Simulation summary

We ran HSE on interstitial H near the interface of nitrided SiO2 on 4H-SiC(11-20) (6.8 Å into the 4H-SiC from interface 2, bonded to 1 C at charge +1, bonded to 4 Si at charge -1) (remark: one site in one model; a metastable level; its depth differs with its charge; this method missed its lab check) and found that its E(0/-1) − EV in terms of the 4H-SiC valence band edge is 1.23 eV and its ε(0/-1) relative to the conduction band minimum of 4H-SiC, measured downward is 1.91 eV.